Simulation summary

formula  case  functional  remark  ground-state In partial charge from intrinsic atomic orbitals [e]
amorphous SiO2 on amorphous InGaZnO4 (model 2)  In atom (bonded to 4 O at 2.05 to 2.14 Å and 1 Cl at 2.55 Å; bonded to the added Cl; 1.4 Å into the amorphous InGaZnO4 from the interface) at an O vacancy with added Cl (charge +1; 0.4 Å into the amorphous SiO2 from the interface) in a stack  DFT-HSE06  one small model of the interface; includes a wider rearrangement of the stack  1.20